Simulation summary

HSE06 on r²SCAN geometries gives an O atom (bonded to 1 In, 1 Ga and 2 Zn at 1.85 to 2.35 Å) in amorphous phase of InGaZnO4 (3 K/ps quench) (defect-free, quenched sample 7) (remark: such values missed their lab check; a learned potential made the glass) a ¹⁷O quadrupole coupling constant (C_Q) of -2.95 MHz.